HSE06 gives Zr2MoPd [P4/mmm] a mean atomic volume of 18.4 A^3/atom.